Calculated properties

Within DD-RSH-CAM with spin-orbit coupling, LiSb3O8 (space group P21/c, No. 14) is found to have a computed VBM–CBM gap of 4.53 eV.
Within r2SCAN, the (01-18) face of HfNb2C2 (space group R-3m, No. 166) is found to have a surface energy of 2.42 J m-2.
GdCuO3 (space group Pnma, No. 62) was studied in HSE06, where its computed direct band gap equals 1.66 eV and its mass per unit volume equals 7.59 g/cm³.
Within r2SCAN, Na2TiGeO5 (space group P4/nmm, No. 129) is found to have a formation energy per atom of -2.44 eV/atom.
Within r2SCAN+rVV10, AuAl15Bi8As8 (space group C2) is found to have a B_0 of 59 GPa.
WO2F2 (space group Pmc21) was studied in a fit to the RPA's screening (on r2SCAN's bands), where its inverse screening length equals 1.16 Å⁻¹.
Within r2SCAN, Ti2Si (space group P63/mmc, No. 194) is found to have a mass per unit volume of 4.58 g/cm³, an energy relative to competing phases of 57 meV per atom, a cohesive energy per atom of 5.34 eV/atom and a DOS(E_F) of 0.11 per eV per atom.
TbPdTl (space group P-62m, No. 189) was studied in r2SCAN, where its formation energy per atom equals -0.74 eV/atom.
Sr5Bi3O12 (space group P-1) was studied in r2SCAN, where its B_0 equals 112 GPa.
Within r2SCAN, a neutral Cu vacancy in Tl2Cu2SnS4 (space group Ibam) (Cu-rich) is found to have a defect formation enthalpy ΔH_f of 0.29 eV.
ScPtSi (space group Pnma) was studied in PBEsol, where its magnetic moment equals 0.00 μ_B/atom.
Within r2SCAN, the (10-11) face of AlTi2V2N3 (space group P63/mmc, No. 194) is found to have a surface energy of 2.00 J m-2.